Computed values

Calculations on Mg2YCu2Ge2 (space group R-3m) with DFT-HSE06 (remark: doubtful: it includes the strain energy of another functional's geometry) yield an E_form of -0.45 eV per atom.
With DFT (LDA), we obtain for the (001) face of BiBO3 (space group P21/c) (slab thickness = 7.9 Å) an ionization potential of 6.14 eV.
Calculations on BaSr3N2FBr (space group P2/m) with WC (remark: doubtful: it includes the strain energy of another functional's geometry) yield an E_form of -1.87 eV per atom.
Calculations on Co2Cu3NiAl6 (space group Pm) with MACE-MPA-0 (machine-learned potential) yield an isotropic shear modulus μ (Hill approximation) of 60.20 GPa, an E_VRH of 159.9 GPa, a highest phonon frequency at q = 0 for the cell used in the calculation of 345.7 1/cm, a Co5NiAl6–Cu5NiAl6 mixing energy (P2/m endmembers as reference) of -16.57 meV/atom, a ν_VRH of 0.328 and a polycrystalline longitudinal elastic wave velocity vl of 6.305 km s⁻¹.
With DFT-r2SCAN, we obtain for Rh incorporated on the Ni sublattice (Rh_Ni) in ilmenite NiTiO3 (space group R-3) (site fraction 1/8) (remark: not the ground state) a largest on-site spin moment of 1.657 Bohr magnetons.
With SevenNet-l3i5 (machine-learned potential), we obtain for Cl incorporated on the O sublattice (Cl_O) in La5Sn3O (space group Fmmm) (site fraction 1/4) a substitution energy E_sub of 2.85 eV.
Calculations on Nb2SC MAX phase (space group P63/mmc) with PET-OMat-S (machine-learned potential) yield an atomic volume of 14.0 A^3/atom.
With DFT-HSE06, we obtain for the (100) face of YAu3Ga2 (space group C2/m) (slab thickness = 7.6 Å) a computed band gap of 0.00 eV.